We ran r2SCAN+rVV10 on P-3m1 TiSe2(0001) on C2/m BaBiO3(111), fit 3 and found that its minimum atom–atom distance between film and substrate is 1.74 angstrom and its interface dipole is 0.552 eV.
When tantalum(100) on top of bismuth tetratitanate (100) is calculated with r2SCAN+rVV10, the minimum atom–atom distance between film and substrate is 1.93 angstrom and the interface dipole is -0.0201 eV.
We ran r2SCAN+rVV10 on Fm-3m TbTe(100) on P63/mmc Ti2GaN(10-10) and found that its ideal work of separation (W_sep) is 1.01 J m-2, its minimum atom–atom distance between film and substrate is 2.65 angstrom and its contact potential across the interface is -0.902 eV.
We ran r2SCAN+rVV10 with HSE06 band edges on a vertical molybdenum ditelluride/germanium selenide heterostructure of monolayers (remark: this method failed a lab check: barrier for holes) and found that its valence band offset Ev(GeSe) − Ev(MoTe2) is 0.120 eV.
We ran r2SCAN+rVV10 on zinc indium selenide (100) on top of orthorhombic strontium zirconate (010), lattice match 2 and found that its ideal work of separation (W_sep) is 0.329 J m-2, its minimum atom–atom distance between film and substrate is 2.58 angstrom and its interface dipole is 0.167 eV.
When the RhRu/silica interface is calculated with r2SCAN with HSE06 band edges (remark: a learned potential made the glass; doubtful), the Schottky barrier to the valence band is 4.91 eV.
When Rb2SiAs2 (Ibam) is calculated with r²SCAN, the average volume per atom is 32.5 Å³/atom.
When palladium silicide (10-10) on top of palladium monotelluride (10-11) is calculated with r2SCAN+rVV10, the ideal work of separation (W_sep) is 1.97 J m-2, the minimum atom–atom distance between film and substrate is 2.33 angstrom and the contact potential across the interface is 0.00372 eV.
When Ru(0001) on LaAlO3(11−20) (rhombohedral perovskite structure) is calculated with r2SCAN+rVV10 (remark: this method failed a lab check: a work of adhesion's change between two substrates), the separation work is 1.47 J m-2, the effective work of adhesion min(W_sep, 2γ_metal) is 1.47 J m-2 and the Young's contact angle is 123 deg.
We ran r2SCAN+rVV10 on Co2MnSi(111) on top of Co2MnAl(111), lattice match 2 and found that its minimum atom–atom distance between film and substrate is 2.38 angstrom and its contact potential across the interface is -0.210 eV.
When MgI2 on WSe2 is calculated with r2SCAN+rVV10 with HSE06 band edges (remark: this method failed a lab check: barrier for holes), the valence band offset Ev(WSe2) − Ev(MgI2) is 1.54 eV.
When molybdenum diselenide (0001) on top of tin telluride (111) is calculated with r2SCAN+rVV10, the ideal work of separation (W_sep) is 0.289 J m-2, the minimum atom–atom distance between film and substrate is 3.19 angstrom and the interface dipole is 0.239 eV.
We ran r2SCAN+rVV10 with HSE06 band edges on YGa2(10-11) on top of magnesium aluminate (110) (remark: this method failed a lab check: a barrier's change between two metals on one substrate) and found that its Schottky barrier to the conduction band is 3.12 eV and its Schottky barrier to the valence band is 4.15 eV.
We ran r2SCAN+rVV10 on nickel monoaluminide (110) on top of sodium bifluoride (01-12) (remark: this method failed a lab check: work of separation) and found that its ideal work of separation (W_sep) is 0.403 J m-2.
When V2MoO8(010) grown on rhombohedral alumina(0001) is calculated with r2SCAN+rVV10 with HSE06 band edges, the valence band offset Ev(V2MoO8) − Ev(Al2O3) is -0.739 eV and the conduction band offset Ec(V2MoO8) − Ec(Al2O3) is -6.99 eV.
When platinum on gallium arsenide (110) is calculated with r²SCAN, the specific interfacial energy is -0.862 J m-2.